Calculated properties

compound & symmetry & system & method & remark & result \\
\hline
wurtzite aluminium nitride & P6_3mc & Y–B defect pair (Y_Al–B_Al), charge -1, spin 1/2, about Cs symmetry, nucleus: B with 3 N at 1.52 to 1.59 Å and 2 Al at 2.38 to 2.39 Å, part of the defect and with the most spin & HSE06 hybrid DFT & - & e²qQ/h for ¹¹B -0.39 MHz; quadrupolar asymmetry parameter ηQ 0.56; integrated spin magnetization in the atom's Voronoi volume 0.430 electrons; l = 0 projected spin population in the atom's PAW sphere 0.026 electrons; p contribution to the site's PAW-sphere spin magnetisation 0.219 electrons \\
clean Pd(111) surface & - & surface Pd atom (bonded to 9 Pd, and to N and Ti of the adsorbate; 0.2 Å above the adsorbate-free surface's top heavy atom; one of 2 alike) beside the adsorbed product of the step Ti(NMe2)4 → Ti(NMe2)3* + NMe2*, adsorbed at an areal density of 0.95/nm² & RPBE ΔSCF on r2SCAN+rVV10 geometries & its lab check passed, but had no case like this; the product may have lower forms & EB(Pd 3d5/2) (EF = 0, calibrated to one experimental line) 335.42 eV; Pd 3d5/2 chemical shift referenced to the substrate's own Pd 3d5/2 line 0.33 eV \\
hydrogen-passivated Si(100)-2×1 surface with one hydrogen atom on each dimer atom & - & etch step (*Si)2(*SiH)Si• + CF4(g) → (*Si)2(*SiH)SiF + CF3(g) (the dangling bond taking F from CF4), periodic slab with a lateral area of 1.18 nm² & HSE06-D3(BJ)//r2SCAN+rVV10 & not checked against measurements & E_ads of the reactant (negative if bound) -0.15 eV; net energy change from isolated reactants to isolated products -0.15 eV; ΔE (separated reactants → adsorbed products) -0.28 eV; desorption energy E_des of the volatile product 0.13 eV \\
GaAs(110) with Ga–OH and As–H termination, one ligand per top-layer atom & - & etch step *AsH + HBr(g) → Br (on 1 Ga) + *AsH-H (HBr splitting its H-Br bond), lateral cell area of 1.35 nm² & r2SCAN+rVV10 & the saddle may be that of another motion; the surface is metastable, as it has a lower form & As-H separation at the saddle point (bond formed in the reaction) 3.43 Å; Br-H separation at the saddle point (bond broken in the reaction) 1.43 Å; lower bound on the imaginary frequency of the first-order saddle point 36 cm-1 \\
vapor-phase conversion of BHCl2 and AlH3 into BH2Cl and AlH2Cl by exchange of ligands & - & - & collision theory for hard spheres 5 Å across & not checked against measurements; no saddle was found, and the real rate may be far lower; the pair may be trapped as a complex & log10 k∞ at 100 °C (upper limit, k∞ in cm³ molecule⁻¹ s⁻¹) -9.3; log10 k∞ at 200 °C (upper limit, k∞ in cm³ molecule⁻¹ s⁻¹) -9.3; log10 k∞ at 300 °C (upper limit, k∞ in cm³ molecule⁻¹ s⁻¹) -9.2; log10 k∞ at 400 °C (upper limit, k∞ in cm³ molecule⁻¹ s⁻¹) -9.2 \\
wurtzite GaN alloyed with Ca and Sn at 16.7% and 16.7% of the cation sites, respectively & - & no applied stress, one quasirandom Ga32Ca8Sn8N48 supercell, single-domain homogeneous reversal by way of the h-BN-type structure & HSE06 on r2SCAN+rVV10 geometries & - & calculated VBM–CBM gap (at the transition state) 1.6 eV \\
gaseous Ru(OH)F4I & - & - & ωB97M-V//ωB97X-D3(BJ) & spin-contaminated & 2S+1 (ground state) 3 \\
HfZrO4 & Pc & Ta on Hf's site next to interstitial H, net spin 1 μB at charge +1 and 0 μB at charge 0, in a metastable form at charge +1 & r2SCAN meta-GGA & one charge is never the lowest (negative U) & mass-weighted structural difference ΔQ = (Σ mi ΔR_i²)^½ between charge states +1 and 0 4.30 amu^½ Å; largest atomic displacement between the +1 and 0 charge states 0.81 Å \\
NbI4 + SiCl3I abstraction channel of the gas-phase NbI5 + SiCl3 reaction & - & - & CCSD(T)//ωB97X-D3(BJ) & the same calculation in ωB97M-V missed its lab check on transition metals' reaction enthalpies & enthalpy change of the reaction at 298 K -174.7 kJ mol⁻¹ \\
zinc-blende GeSi & - & Mg-on-Si substitution (Mg_Si), ordered structure, neutral charge state, 2 unpaired electrons, defect concentration 1×10²⁰ cm⁻³ & HSE06 (partly with r2SCAN force constants) + T-matrix and Boltzmann transport & the same calculation in r2SCAN missed its lab check; leaves out scattering by the defect's spin or reorientation; the change in the bonds probably reaches beyond the atoms calculated; rough, as its electronic state depends on the k-points; the real, disordered material conducts heat much less well & average defect scattering rate of 0.5 THz phonons from mass contrast alone 2.5e-05 ns⁻¹; average defect scattering rate of 1 THz phonons from mass contrast alone 0.00043 ns⁻¹; average defect scattering rate of 1.5 THz phonons from mass contrast alone 0.0024 ns⁻¹; average defect scattering rate of 2 THz phonons from mass contrast alone 0.0097 ns⁻¹; average defect scattering rate of 3 THz phonons from mass contrast alone 0.12 ns⁻¹; average defect scattering rate of 4 THz phonons from mass contrast alone 0.15 ns⁻¹ \\
HfO2/SiO2 bilayer on (001)-oriented Si0.5Ge0.5 epitaxially strained to the Si lattice & - & interstitial H (charge +1; 8.1 Å into the Si0.5Ge0.5 from the Si0.5Ge0.5/SiO2 interface at the channel's lower face; nearest its centre are H at 0.0 Å, Si at 1.6 Å and Ge at 1.7 Å) in a stack & PBEsol on HSE06 geometries & atoms' shifts narrowly missed their lab check; one small model of the interface; the alloy is an ordered stand-in; includes a wider rearrangement of the stack; atoms move off their sites & defect-induced Si 2p BE shift in the initial-state approximation (one atom, 3.3 Å from the defect center) 0.35 eV; defect-induced ΔEB(Ge 2p) (initial state, averaged over 2 atoms 3.9 Å from the defect center) 0.22 eV; defect-induced Si 2p BE shift in the initial-state approximation (one atom, 3.9 Å from the defect center) 0.22 eV; defect-induced ΔEB(Ge 2p) (initial state, averaged over 2 atoms 4.0 Å from the defect center) 0.23 eV; defect-induced Si 2p BE shift in the initial-state approximation (one atom, 4.0 Å from the defect center) 0.18 eV; defect-induced Ge 2p BE shift in the initial-state approximation (one atom, 4.1 Å from the defect center) 0.22 eV \\
orthorhombic Hf0.5Zr0.5O2 slab between the (111) surfaces of two TiN electrodes, with a further 5.6 O atoms per square nanometre & - & N atom (bonded to 6 Ti at 2.13 to 2.17 Å; 3.0 Å from the defect's centre; 3.5 Å into the electrode from the electrode's outer plane that the polarization points away from) at an N vacancy (3.5 Å into the electrode from the electrode's outer plane that the polarization points towards) in a stack & LAK ΔSCF on r2SCAN geometries & atoms' shifts narrowly missed their lab check; one small model of the interface; the oxide has a head-to-head domain wall & N 1s core-electron binding energy (CEBE) from the Fermi level, with one-line calibration to experiment 396.94 eV; shift in the nitrogen 1s binding energy from its average in the interior of the electrode in the structure without the defect 0.04 eV \\